Calculated properties

According to HSE, tetragonal Al4Co5Cr (P4/mmm) has a density of states within about 0.2 eV of the Fermi energy of 0.163 states/eV per atom, a spin polarization P close to the Fermi level of 45.97 % and a highest spin magnetic moment among all atomic sites of 1.646 μB. At the r2SCAN+SOC level, the (100) surface of YScSb (P4/nmm) (6.4 Å film) shows a specific surface energy of 1.23 J m-2. At the GGA-PBEsol level, hexagonal BaLiP (P-6m2) shows a computed smallest direct gap of 0.608 eV. At the r2SCAN+D3(BJ) level, Zr at the Nb position (Zr_Nb) in trigonal Nb6Mg3O11 (P-3m1) (1 in 12) shows a substitution energy E_sub of -0.66 eV. According to sX-LDA, trigonal CV2 (P-3m1) has a density of states within about 0.4 eV of the Fermi energy of 0.403 states/eV per atom. According to HSE, a neutral vacancy on the Zr sublattice (V_Zr) in a sheet of ZrS2Br2 (30-atom cell) has a CBM depth below vacuum of 6.26 eV. According to HSE, tetragonal uranium dibismuthide (P4/nmm) (remark: not the ground state; doubtful: it includes the strain energy of another functional's geometry) has an E_f of -0.46 eV atom⁻¹. In the lab, it shows a formation enthalpy of -102 kJ/mol, or -0.354 eV/atom (298 K). At the MACE-MPA-0 (machine-learned potential) level, the (110) surface of Fe5GaAl4 (P4/mmm) (4.0 Å film) shows a specific surface energy of 1.47 J m-2. According to r²SCAN, a neutral vacancy on the Fe sublattice (V_Fe) in rhombohedral IrFe3 (R-3m) (32-atom cell) has a density of states within about 0.4 eV of the Fermi energy of 0.532 states/eV per atom, a spin polarization P close to the Fermi level of -29.62 %, a net spin magnetisation per cell of 73.23 μB and a highest spin magnetic moment among all atomic sites of 3.116 μB. At the GGA-PBEsol level, Au3Ag2In4 (P3m1) shows a bulk modulus of 84 GPa. According to HSE03, a 2D sheet of monoclinic thiodithiazyl dichloride (P21) (3 layers) has a computed smallest direct gap of 2.350 eV. At the v2-sregTM level, the (110) surface of VCrIrSi (F-43m) (8.2 Å film) (remark: doubtful) shows a density of states within about 0.2 eV of the Fermi energy of 0.667 states/eV per atom, a spin polarization P close to the Fermi level of -42.80 % and a highest spin magnetic moment among all atomic sites of 2.460 μB. At the GGA-PBEsol level, hexagonal Sn2CoLa6 (P-62m) shows an a-axis lattice constant of 8.367 Å, a lattice constant c of 4.308 Å, a mass density of 7.182 g/cm3, a mean distance to the closest neighbouring atom of 3.114 Å and a mean La–neighbor distance (2 nearest neighbors) of 3.089 Å. According to r²SCAN, orthorhombic SbVO4 (Cmc21) has an average volume per atom of 12.8 Å³/atom. At the HSE06+D3(BJ) level, W2N3 (P63/mmc) shows a computed bandgap of 0.00 eV. According to TM, Li2HfBr6 (P-31m) (remark: doubtful) has a directionally averaged hole effective mass (harmonic mean) of 1.386 mₑ.